Calculations on Mn3Ga4 [C2/m] with DFT-r2SCAN yield a bulk modulus B of 78 GPa.
Calculations on AlCr₄ [I4/m, No. 87] (NM calculation) with DFT-r2SCAN yield a bulk modulus B of 235 GPa.
Calculations on Ti2V2Co [I4/mmm] with DFT-r2SCAN yield a bulk modulus B of 158 GPa.
Calculations on Rh₃Mg₃Ge [R3̄m, No. 166] with DFT-r2SCAN yield a bulk modulus B of 126 GPa.
Calculations on MoCu₂O₅ [C2/m, No. 12] with r²SCAN+U yield a bulk modulus B of 64 GPa.
With r²SCAN+rVV10, we obtain for SbSeBr [Pnma, No. 62] a bulk modulus B of 22 GPa.
With DFT-r2SCAN, we obtain for NaAlO2 [Pna21] a bulk modulus B of 88 GPa.
Calculations on AgTe₂ [Pa3̄, No. 205] with r²SCAN+rVV10 yield a bulk modulus B of 50 GPa.
Calculations on Lu₂BaS₄ [Pnma, No. 62] with DFT-r2SCAN yield a bulk modulus B of 68 GPa.
With DFT-r2SCAN, we obtain for palmierite-type K₂SrS₂O₈ a bulk modulus B of 48 GPa.
With DFT-r2SCAN, we obtain for Cr₂V₂C₃ [Cmcm, No. 63] a bulk modulus B of 236 GPa.
Calculations on NiYC [P4₂/mmc, No. 131] with DFT-r2SCAN yield a bulk modulus B of 144 GPa.
Calculations on In₄Pt₃ [R3̄m, No. 166] with DFT-r2SCAN yield a bulk modulus B of 113 GPa.
With r²SCAN+U, we obtain for FeSbO₂F₂ [C2/c, No. 15] a bulk modulus B of 70 GPa.
With r²SCAN+rVV10, we obtain for AlInBaTe₄ [P4/nbm, No. 125] a bulk modulus B of 24 GPa.
With DFT-r2SCAN, we obtain for Th₃B₂C₃ [P2/m, No. 10] a bulk modulus B of 126 GPa.
Calculations on V₃CaO₆ [P2₁/c, No. 14] with r²SCAN+U yield a bulk modulus B of 169 GPa.
With r²SCAN+U, we obtain for MnF₆ [P1̄, No. 2] a bulk modulus B of 12 GPa.
Calculations on γ-Na2BeF4 [Pnma] with DFT-r2SCAN yield a bulk modulus B of 43 GPa.
Calculations on CrGeSbO₆ [P4₂nm, No. 102] with r²SCAN+U yield a bulk modulus B of 233 GPa.
With DFT-r2SCAN, we obtain for RhCeGe [Pnma, No. 62] a bulk modulus B of 101 GPa.
Calculations on NaCuO [I4/mmm] with DFT-r2SCAN yield a bulk modulus B of 52 GPa.
Calculations on MgKAs [P4/nmm, No. 129] with r²SCAN+rVV10 yield a bulk modulus B of 32 GPa.
With r²SCAN+rVV10, we obtain for Cs2MoS4 [Pnma] a bulk modulus B of 17 GPa.
With DFT-r2SCAN, we obtain for GaBe₂CuSe₄ [I4̄, No. 82] a bulk modulus B of 75 GPa.
With r²SCAN+rVV10, we obtain for K₄SrC₃N₆ [Im3̄m, No. 229] a bulk modulus B of 57 GPa.
With DFT-r2SCAN, we obtain for Ba2MgTeO6 [Fm-3m] a bulk modulus B of 126 GPa.
Calculations on AlInCdTe₄ [I4̄, No. 82] with DFT-r2SCAN yield a bulk modulus B of 28 GPa.
With DFT-r2SCAN, we obtain for Sn₂CuY [P4/nmm, No. 129] a bulk modulus B of 70 GPa.
With DFT-r2SCAN, we obtain for L12 Co₃Ta a bulk modulus B of 251 GPa.
Calculations on merwinite (MgCa₃Si₂O₈) with DFT-r2SCAN yield a bulk modulus B of 111 GPa.
With DFT-r2SCAN, we obtain for TcSi [P213] a bulk modulus B of 242 GPa.